Task: estimate the r2SCAN on HSE06 geometries result for Ti_Al-H_i in AlN (aluminum nitride) (charge -1, spin 1/2, about Cs symmetry, nucleus: Al with 4 N at 1.86 to 1.90 Å, 3.13 Å from the atom with the most spin) (remark: the isotropic part lacks core polarization).
Answer: isotropic component of the aluminum-27 hyperfine interaction 20.3 MHz and axial part b of the aluminum-27 hyperfine interaction (A∥ = A_iso + 2b) 0.67 MHz

Task: estimate the hybrid DFT (HSE06) result for C_O-C_O in corundum (aluminum oxide) (charge -1, spin 1/2, about C1 symmetry, nucleus: Al with 5 O at 1.87 to 2.05 Å and 1 C at 1.92 Å, 2.76 Å from the atom with the most spin) (remark: the isotropic part lacks core polarization).
Answer: isotropic component of the aluminum-27 hyperfine interaction 174 MHz and axial part b of the aluminum-27 hyperfine interaction (A∥ = A_iso + 2b) 8.92 MHz